With B3LYP-D4/C-PCM with 12 explicit outer waters, we obtain for aqueous [Fe(H3SiO4)2(H2O)4]⁺ (octahedral, sextet, ligand bound by 2 O, protonated at O ×6; ligand, in any protonation state: silicate) a mean bond length from Fe to the ligand's O of 1.897 Å, a mean bond length from Fe to water of 2.144 Å, a number of hydrogen bonds donated to the outer waters of 10 and a number of hydrogen bonds accepted from the outer waters of 5.